Simulation summary

crystal	space group	system	functional	remark	result
BiO4Sc	#65	Y(Sc) defect, 1/4 substitution	HSE06	-	calculated energy of the lowest unoccupied state relative to the highest occupied state 1.888 eV
Cu2HgSnS4	I-42m	Se substituting for Sn, 1 in 5	PBEsol	-	calculated energy of the lowest unoccupied state relative to the highest occupied state 0.150 eV
MgO3V	#63	-	mBEEF	-	calculated energy of the lowest unoccupied state relative to the highest occupied state 1.768 eV
Cu2ZnGeTe4	I-4	Sc substituting for Zn, 1 in 4	HSE06	-	calculated energy of the lowest unoccupied state relative to the highest occupied state 0.000 eV
MgS5Se3Zn7	#8	As(S) defect (site 3 of 5), 1/10 substitution	r2SCAN+D3(BJ)-ATM	-	calculated energy of the lowest unoccupied state relative to the highest occupied state 0.000 eV
Ge13SiC2	P1	-	BLYP	-	calculated energy of the lowest unoccupied state relative to the highest occupied state 0.000 eV
ordered In0.75Ga0.25N	#156	-	PBEsol	-	calculated energy of the lowest unoccupied state relative to the highest occupied state 0.000 eV
zircon LuO4V	-	Er(V) defect, 1/6 substitution	r2SCAN	-	calculated energy of the lowest unoccupied state relative to the highest occupied state 0.051 eV
BrClO2Tl2	#25	Te(Br) defect, 1/4 substitution	rVV10	-	calculated energy of the lowest unoccupied state relative to the highest occupied state 0.037 eV
ordered Ge0.75Si0.25C	#187	V(Si)^0 defect, cell size N_atoms = 32	HSE06+D3(BJ)	-	calculated energy of the lowest unoccupied state relative to the highest occupied state 0.837 eV; cell spin magnetic moment 0.000 Bohr magnetons; maximum local spin moment 0.000 Bohr magnetons
SrVP2O8	C2/m	-	HSE06	-	calculated energy of the lowest unoccupied state relative to the highest occupied state 2.811 eV; maximum local spin moment 0.853 Bohr magnetons
MoS8Sn2W	#156	-	r2SCAN+D3(BJ)-ATM	-	calculated energy of the lowest unoccupied state relative to the highest occupied state 0.000 eV
MgBi2O6	P42/mnm	-	TM	doubtful: the k-points may have missed a band edge, or a crossing of bands	calculated energy of the lowest unoccupied state relative to the highest occupied state 0.073 eV
ClF3PdRb2	#38	-	HSE06	-	calculated energy of the lowest unoccupied state relative to the highest occupied state 3.618 eV
3R-GaSe	-	Fe(Se) defect (site 2 of 2), 1/14 substitution	rVV10	doubtful: the moment doesn't fit the electron count, so bands are partly filled on this k-mesh	calculated energy of the lowest unoccupied state relative to the highest occupied state 0.000 eV
PdSiTi	#62	Mn(Ti) defect, 12.5% Mn-doped	r2SCAN+rVV10	doubtful: the moment doesn't fit the electron count, so bands are partly filled on this k-mesh	calculated energy of the lowest unoccupied state relative to the highest occupied state 0.000 eV
CGe7Si8	#25	V(Ge)^0 defect (site 3 of 5), cell size N_atoms = 32	LDA	-	calculated energy of the lowest unoccupied state relative to the highest occupied state 0.000 eV
chalcopyrite As2SnZn	-	Pb(Sn) defect, 1/8 substitution	r2SCAN	-	calculated energy of the lowest unoccupied state relative to the highest occupied state 0.175 eV
cubic Cl3MnTl	-	Fe(Mn) defect, 1/6 substitution	HISS	-	calculated energy of the lowest unoccupied state relative to the highest occupied state 5.090 eV; cell spin magnetic moment 1 Bohr magnetons; maximum local spin moment 4.594 Bohr magnetons
Cu2HgSnTe4	#121	Cd(Cu) defect, 1/8 substitution	LDA	-	calculated energy of the lowest unoccupied state relative to the highest occupied state 0.000 eV
IrRh5S8	#119	-	HSE06	-	calculated energy of the lowest unoccupied state relative to the highest occupied state 0.000 eV
Ti6Al2O	Fm-3m	neutral O vacancy, 36-atom cell	SCAN+rVV10	-	calculated energy of the lowest unoccupied state relative to the highest occupied state 0.000 eV
AlF6Fe	#163	V(Fe)^0 defect, cell size N_atoms = 48	HSE06	-	calculated energy of the lowest unoccupied state relative to the highest occupied state 3.014 eV; cell spin magnetic moment 28 Bohr magnetons; maximum local spin moment 4.296 Bohr magnetons
Cu2GeHgS2Se2	#5	Bi(Se) defect, 1/8 substitution	HSE06	-	calculated energy of the lowest unoccupied state relative to the highest occupied state 0.000 eV
As2Ga2InP	#156	V(In)^0 defect (site 1 of 2), cell size N_atoms = 36	LDA	-	calculated energy of the lowest unoccupied state relative to the highest occupied state 0.000 eV
CdCl6SbTl	#149	H(i)^0 defect, cell size N_atoms = 27	DSH	-	calculated energy of the lowest unoccupied state relative to the highest occupied state 3.077 eV; cell spin magnetic moment 1 Bohr magnetons; maximum local spin moment 0.627 Bohr magnetons
Sn7Ge7Si2	P3m1	-	HSE12s	-	calculated energy of the lowest unoccupied state relative to the highest occupied state 0.000 eV
O5SnW	#5	Al(Sn) defect, 1/4 substitution	DD-PBE0	-	calculated energy of the lowest unoccupied state relative to the highest occupied state 1.939 eV; cell spin magnetic moment 1 Bohr magnetons; maximum local spin moment 0.730 Bohr magnetons
pyrite-type O2Sn	-	Pb(Sn) defect, 1/8 substitution	PBEsol	-	calculated energy of the lowest unoccupied state relative to the highest occupied state 0.477 eV
Ga7As5Sb2	Cm	neutral Sb vacancy (site 2 of 2), 42-atom cell	r2SCAN	-	calculated energy of the lowest unoccupied state relative to the highest occupied state 0.000 eV
CdCu2S2Se2Si	#5	Tl(Cd) defect, 1/4 substitution	HSE06	-	calculated energy of the lowest unoccupied state relative to the highest occupied state 0.000 eV
4H-Ge	-	Li(Ge) defect (site 2 of 2), 3.12% Li-doped	rev-vdW-DF2	-	calculated energy of the lowest unoccupied state relative to the highest occupied state 0.000 eV